First-principles data

With r2SCAN with spin–orbit coupling, we obtain for Li2HfTiIr2Ge2 (P-4m2) a spin-orbit-induced spin splitting in the valence band of 10 meV, an α (VB spin splitting) of 0.16 eV Å and a spin-orbit-induced spin splitting in the conduction band of 0.00 meV. With r2SCAN, we obtain for LaYZn2Ga2 (P3m1) an ε2^inter(0.5 eV) of 3.0, an ε2^inter(0.75 eV) of 38, an ε2^inter(1 eV) of 47, an ε2^inter(1.25 eV) of 40, an ε2^inter(1.5 eV) of 32 and an ε2^inter(2 eV) of 18. Calculations on SrCu11 (I4_1/amd) with r2SCAN yield a Bader partial charge averaged over Sr sites of 1.38 e and a Bader partial charge averaged over Cu sites of -0.13 e. With r2SCAN+rVV10, we obtain for K3Np2ZrS6 (C2/m) a mean Bader atomic volume of potassium of 20.5 Å³, a mean Bader atomic volume of neptunium of 21.1 Å³, a mean Bader atomic volume of zirconium of 14.1 Å³ and a mean Bader atomic volume of sulfur of 31.1 Å³. Calculations on La8RuIr2Pd (P2/m) with r2SCAN yield a computed band-gap energy (incl. SOC) of 0.00 eV. With r2SCAN+rVV10, we obtain for KHg(CN)2Cl·H2O (Pnma) a mean Bader atomic volume of chlorine of 31.5 Å³. Calculations on Cs2SrH2F2 (I4/mmm) with r2SCAN+rVV10 shifted to the HSE06 gap yield a static refractive index n(0) of 1.60, an ion-clamped dielectric constant of 2.57, a real refractive index (589 nm) of 1.63, a long-wavelength birefringence of 0.008, a birefringence Δn at 589 nm of 0.009 and a Vd of 34. Calculations on Y4InC2S (P-6m2) with r2SCAN yield an Y 4d PDOS per atom integrated over occupied states of 1.8, an In 5s PDOS per atom integrated over occupied states of 1.3, a centroid of the occupied In 5s PDOS (EF = 0) of -4.66 eV, an In 5p PDOS per atom integrated over occupied states of 2.1, a centroid of the occupied In 5p PDOS (EF = 0) of -1.18 eV and a C 2p PDOS per atom integrated over occupied states of 3.4. With r2SCAN+U shifted to the HSE06 gap, we obtain for Ac2MnFeO6 (Cmmm) a static refractive index n(0) of 2.27, an ion-clamped dielectric constant of 5.14, a real refractive index (589 nm) of 2.38, a long-wavelength birefringence of 0.057, a birefringence Δn at 589 nm of 0.058 and a photon energy at which the direct absorption coefficient reaches 1 μm⁻¹ of 2.67 eV. With r2SCAN, we obtain for TiNiAg (I4mm) a volume-specific absorption cross-section σ_abs/V of a small sphere in H₂O (400–700 nm) of 9.4 μm²/μm³ and a volume-specific absorption cross-section σ_abs/V of a small sphere in H₂O (700–1350 nm) of 4.7 μm²/μm³. Calculations on CaAu10Al2 (Fmmm) with r2SCAN yield an orbital-resolved DOS at EF for Ca 3d (eV⁻¹ per Ca atom) of 0.20, an orbital-resolved DOS at EF for Au 5d (eV⁻¹ per Au atom) of 0.073 and an orbital-resolved DOS at EF for Al 3p (eV⁻¹ per Al atom) of 0.29. With r2SCAN+rVV10 shifted to the HSE06 gap, we obtain for Ba4Te3S (P2/c) a static refractive index n(0) of 2.29, an ion-clamped dielectric constant of 5.25, a real refractive index (589 nm) of 2.48, a long-wavelength birefringence of 0.004, a birefringence Δn at 589 nm of 0.003 and a photon energy at which the direct absorption coefficient reaches 1 μm⁻¹ of 2.67 eV.